clean (001) face of TiSi<sub>2</sub> in the C54 structure, surface Ti atom (bonded to 8 Si, and to Cl and Ti of the adsorbate; level with the adsorbate-free surface's top heavy atom; one of 2 alike) beside reacted TiCl4 (split into Cl3Ti (on Si and Ti) and Cl (on Ti)), coverage = 0.64/nm2
functional: RPBE ΔSCF on r2SCAN+rVV10 geometries
remark: its lab check passed, but had no case like this; the thin slab distorts; the surface is metastable, as it has a lower form; other products may be lower
core-level Ti 2p3/2 binding-energy shift (relative to the substrate's own line): 0.58 eV

bare TiN(100), surface Ti atom (bonded to 5 N, and to O of the adsorbate; 0.2 Å above the adsorbate-free surface's top heavy atom; one of 2 alike) beside reacted H2O2 (split into 2 × OH (on Ti)), coverage 0.86 per nm²
functional: RPBE ΔSCF on r2SCAN+rVV10 geometries
remark: its lab check passed, but had no case like this; other products may be lower
core-level Ti 2p3/2 binding-energy shift (relative to the substrate's own line): 0.74 eV